DFT results

PET-OMat-S (machine-learned potential) run on SrCaAgBi (F-43m), neutral Bi-on-Ca antisite, 32-atom cell, from the pure elements finished: E_form = 1.83 eV
r2SCAN+rVV10 run on HfFe6Zn6 (C2/m), neutral Fe vacancy (site 2 of 2), 26-atom cell, from the pure elements (remark: doubtful: it includes the strain energy of another functional's geometry) finished: E_form = 1.38 eV
PET-OMAD-S (machine-learned potential) run on NiIr₉Ti₂ (P4/mmm), neutral Hᵢ center, 48-atom simulation cell, with respect to the elemental phases finished: E_form = 0.25 eV
MACE-MPA-0 (machine-learned potential) run on Al₂Ge₂O₇ (P2₁/m), neutral V_{Ge} center (site 1 of 2), 44-atom simulation cell, with respect to the elemental phases finished: E_form = 7.36 eV
PET-OMat-S (machine-learned potential) run on Nb₆Ta₂Ti (C2/m), neutral V_{Ta} center, 36-atom simulation cell, with respect to the elemental phases finished: E_form = 2.61 eV
DFT-HSE06 run on Rh₆Mn₂B (Fm3̄m), neutral V_{B} center, 36-atom simulation cell, with respect to the elemental phases (remark: doubtful: it includes the strain energy of another functional's geometry) finished: E_form = 1.67 eV
DFT (LDA) run on Sr₂Cs₂PAs (P4mm), neutral V_{Sr} center, 24-atom simulation cell, with respect to the elemental phases (remark: doubtful: it includes the strain energy of another functional's geometry) finished: E_form = 4.23 eV
DFT-HSE06 run on Pt4Au5 (I4/mmm), neutral Au vacancy (next to 6 Au and 6 Pt), 27-atom cell, Pt-rich (remark: doubtful: it includes the strain energy of another functional's geometry) finished: E_form = 1.23 eV
SCAN+rVV10 run on Pd₃Rh (Pm3̄m), neutral Hᵢ center, supercell size: 32 atoms, chemical potential limit: Pd-rich (remark: doubtful: it includes the strain energy of another functional's geometry) finished: E_form = -0.05 eV
DFT (LDA) run on Ge₇S₃Se₄ (Cm), neutral Se_{S} center (site 1 of 3), 42-atom simulation cell, with respect to the elemental phases (remark: doubtful: it includes the strain energy of another functional's geometry) finished: E_form = 0.20 eV
DFT-PBEsol run on Ta3Nb2 (I4/mmm), neutral Nb-on-Ta antisite (next to 8 Nb), 25-atom cell, Nb-rich finished: E_form = -0.03 eV
optPBE-vdW run on Au₁₃Pt₂ (P1̄), neutral V_{Pt} center, supercell size: 30 atoms, chemical potential limit: Au-rich (remark: doubtful: it includes the strain energy of another functional's geometry) finished: E_form = 0.41 eV
PET-MAD-S 1.6 (machine-learned potential) run on SnInLa₁₄ (P4/mmm), neutral V_{La} center (site 5 of 5), 32-atom simulation cell, with respect to the elemental phases finished: E_form = 0.46 eV
DFT-HSE06 run on La5InTe4 (I4/m), neutral In interstitial, 30-atom cell, from the pure elements (remark: doubtful: it includes the strain energy of another functional's geometry) finished: E_form = 2.72 eV
DFT-HSE06 run on SnRhZr₆ (Pm3̄), neutral Zr_{Sn} center, 32-atom simulation cell, with respect to the elemental phases (remark: doubtful: it includes the strain energy of another functional's geometry) finished: E_form = 2.29 eV
PET-OMAD-S (machine-learned potential) run on Zr₂HfN₂O₃ (Cm), neutral Zr_{Hf} center (next to 3 N and 3 O), 32-atom simulation cell, with respect to the elemental phases finished: E_form = 0.21 eV
PET-OMAD-S (machine-learned potential) run on YIn3N4 (Pm-3m), neutral Y vacancy, 32-atom cell, from the pure elements finished: E_form = 9.57 eV
SCAN+rVV10 run on Pb₆STe₅ (P1̄), neutral V_{Pb} center (next to 2 S and 4 Te), 24-atom simulation cell, with respect to the elemental phases (remark: doubtful: it includes the strain energy of another functional's geometry) finished: E_form = 1.98 eV
PET-OMAD-S (machine-learned potential) run on Ir₅La₂B₄ (Fmmm), neutral V_{Ir} center (site 1 of 3), 33-atom simulation cell, with respect to the elemental phases finished: E_form = 2.92 eV
DFT-r2SCAN run on Ru2CoNiAl4 (P4/mmm), neutral Co vacancy, 32-atom cell, from the pure elements finished: E_form = 1.97 eV
MACE-MPA-0 (machine-learned potential) run on VNi2Ga (P63/mmc), neutral Ni vacancy, 32-atom cell, from the pure elements finished: E_form = 1.18 eV
DFT-HSE06 run on NiV₃Ta₂ (R3̄m), neutral Vac_{V} center, 24-atom simulation cell, with respect to the elemental phases (remark: doubtful: it includes the strain energy of another functional's geometry) finished: E_form = 2.47 eV
vdW-DF2 run on ZnCd₆Te₇ (R3m), neutral V_{Te} center (site 7 of 7), 42-atom simulation cell, with respect to the elemental phases (remark: doubtful: it includes the strain energy of another functional's geometry) finished: E_form = 1.08 eV
DFT (LDA) run on Ga₈PAs₆Sb (Pm), neutral P_{Ga} center (site 7 of 8), 32-atom simulation cell, with respect to the elemental phases (remark: doubtful: it includes the strain energy of another functional's geometry) finished: E_form = 2.02 eV